| Formula | System | Functional | Remark | Result |
|---|---|---|---|---|
| clean (111) surface of copper | inhibitor layer of chlorotrimethylsilane (bound by SiMe3Cl → SiC3H9* + Cl*), A = 1.48 nm² per cell | optB88-vdW//r2SCAN+rVV10 | r2SCAN+rVV10 missed its lab check on layers' densities and losses; this layer may not form | saturation uptake per unit area, until sites run out or further molecules gain over 0.5 eV less than the first 2.0 molecules per nm² |
| amorphous SiO₂ film surface with an areal OH density of 4.1/nm² | inhibitor layer of trimethoxy(propyl)silane (bound by Si(nPr)(OMe)3 + H* → SiC5H13O2* + CH4O), A = 1.45 nm² per cell | rev-vdW-DF2//r2SCAN+rVV10 | r2SCAN+rVV10 missed its lab check on layers' densities and losses; one patch of a glass that a learned potential made; the slab has a lower form; this layer may not form | saturation uptake per unit area, until sites run out or further molecules gain over 0.6 eV less than the first 2.1 molecules per nm² |